* orthorhombic RuB2, copper on the ruthenium site (Cu(Ru)), 1 in 8: GAM ΔE_sub 3.29 eV
* tantalum niobium carbide (TaNb5C6) in P-3m1, sulfur on the carbon site (S(C)) (site 3 of 3), 1 in 24: r2SCAN (remark: doubtful) ΔE_sub 0.44 eV
* bismuth aluminum oxide (Bi2Al4O9) in Pbam, titanium on the bismuth site (Ti(Bi)), 1 in 4: HSE06 ΔE_sub -3.49 eV
* Ta2GaC MAX phase in P63/mmc, chlorine on the carbon site (Cl(C)), 1 in 8: r2SCAN ΔE_sub 5.03 eV
* zircon-type LuVO4, iron on the vanadium site (Fe(V)), 1 in 6: HSE06 (remark: doubtful: two programs disagree under PBEsol) ΔE_sub 6.72 eV
* chromium tantalum niobium carbide (CrTa2NbC4) in R3m, tin on the niobium site (Sn(Nb)), 1 in 4: PBEsol ΔE_sub 5.76 eV
* Ta4Nb4AsP7 in Cm, zirconium on the tantalum site (Zr(Ta)) (site 2 of 4), 1 in 8: HSE06 ΔE_sub -0.36 eV
* Sc2In3Ga3N8 in P3m1, Si substituting for Ga (site 1 of 3), 1 in 12: PET-MAD-S 1.6 (machine-learned potential) ΔE_sub -1.06 eV
* hafnium sulfide (HfS3) in P21/m, germanium on the sulfur site (Ge(S)) (site 3 of 3), 1 in 24: rVV10 ΔE_sub 4.32 eV
* Ba2Mg4Sn3Ge in C222, Au substituting for Mg (site 3 of 3), 1 in 12: PBEsol ΔE_sub -0.17 eV
* D019 WCo3, antimony on the cobalt site (Sb(Co)), 1 in 18: optPBE-vdW (remark: doubtful: it includes the strain energy of another functional's geometry) ΔE_sub 2.12 eV
* Ga2Al3P3Sb2 in Cm, zinc on the gallium site (Zn(Ga)) (site 1 of 2), 1 in 6: r2SCAN ΔE_sub 0.46 eV
* RbH2OF in Pnma, bromine on the fluorine site (Br(F)), 1 in 8: AM05 (remark: doubtful: it includes the strain energy of another functional's geometry) ΔE_sub 2.40 eV
* Cs4Fe2O5 in C2/c, Zn substituting for Fe, 1 in 8: HSE06 (remark: not the ground state; doubtful: it includes the strain energy of another functional's geometry) ΔE_sub 2.09 eV
* Sc4SbS3 in P63/mmc, lead on the antimony site (Pb(Sb)), 1 in 6: LDA (remark: doubtful: it includes the strain energy of another functional's geometry) ΔE_sub 1.03 eV
* Sr-Y-Al compound SrY2Al9 in R-3m, potassium on the strontium site (K(Sr)), 1 in 4: MS0 (remark: doubtful: it includes the strain energy of another functional's geometry) ΔE_sub 1.42 eV